DFT results

MgGa2GeN4 (I-42m), temperature: 300 by Boltzmann equation in r2SCAN → mean lattice thermal conductivity in r2SCAN at 300 K 89.3 W/(m K), lattice thermal conductivity in its worst direction at 300 K by the Boltzmann equation in r2SCAN 89.18 W/(m K), ratio of the best direction's lattice thermal conductivity to the worst's at 300 K by the Boltzmann equation in r2SCAN 1.00, mean width of the phonons, as a share of their frequency, at 300 K by the Boltzmann equation in r2SCAN 0.41 %, share of the lattice thermal conductivity that is tunnelling between modes at 300 K by the Boltzmann equation in r2SCAN 0.14 %
rhombohedral TiNb3 intermetallic (R-3m) by r2SCAN → energy of formation 0.02 eV per atom
cubic RaAu intermetallic (Pm-3m) by linear response in r2SCAN → electron-phonon coupling λ in r2SCAN 0.58
rhombohedral silver selenide (AgSe) (R-3m) by r2SCAN with spin-orbit coupling → inversion energy by r2SCAN (negative if inverted) -1.55 eV
cubic tantalum gallium carbide (Ta4Ga2C) (Fd-3m) by r2SCAN → bulk modulus 228 GPa
hexagonal Pb3Sn intermetallic (P63/m) by anisotropic Eliashberg theory in r2SCAN → superconducting temperature by anisotropic Eliashberg theory in r2SCAN 7.5 K
FeAlN2 (P-4m2) by r2SCAN, at 300 K with vibrations → volume at 300 K with vibrations by r2SCAN 10.83 Å³ per atom
monoclinic In4Ge4Si4AsP3 (Cm) by DD-RSH-CAM with spin-orbit coupling → theoretical band gap 1.15 eV
orthorhombic BaBi2 intermetallic (Cmcm) by PBEsol → net moment 0.00 μB per atom
rhombohedral zinc beryllium telluride (ZnBe4Te5) (R3m), temperature: 300 by Boltzmann equation in PBEsol → mean lattice thermal conductivity at 300 K by the Boltzmann equation in PBEsol 22.95 W/(m K), lattice thermal conductivity in its worst direction at 300 K by the Boltzmann equation in PBEsol 12.12 W/(m K), ratio of the best direction's lattice thermal conductivity to the worst's at 300 K by the Boltzmann equation in PBEsol 2.34, mean width of the phonons, as a share of their frequency, at 300 K by the Boltzmann equation in PBEsol 0.43 %, share of the lattice thermal conductivity that is tunnelling between modes at 300 K by the Boltzmann equation in PBEsol 1.23 %
InAlTe3 (Cc) by r2SCANh, of the electrons alone, at long wavelengths → birefringence 0.111, refractive index 2.742
tetragonal MgGeTeO6 (P42nm) by HSE06 → theoretical least direct gap 3.22 eV, theoretical band gap with spin-orbit coupling 3.23 eV, density 5.78 g/cm³, energy above competing phases 14 meV/atom
PbAl6P6Te2S24 (P1) by r2SCAN+rVV10 → energy of formation -0.63 eV per atom
orthorhombic Si3C4 (Pbam) by r2SCAN+rVV10, for the best-conducting or the mean polarisation → energy of the lowest plasmon for the best-conducting or the mean polarisation 1.35 eV
Nb3V3Si2 (R32) by r2SCAN → energy of formation -0.41 eV per atom
trigonal magnesium cadmium chloride (Mg2CdCl6) (P-31m) by HSE06+D3 → net moment 0.00 μB per atom